{"formula": "trigonal Fe2NbSr3S9", "sg": "P-3m1", "xc": "DFT (PBEsol)", "density [g/cm³]": 4.182, "mean distance to the nearest neighbour [Å]": 2.492, "lattice constant a [Å]": 6.577, "lattice constant c [Å]": 8.013, "mean distance from the S site to its 2 nearest neighbours [Å]": 2.324}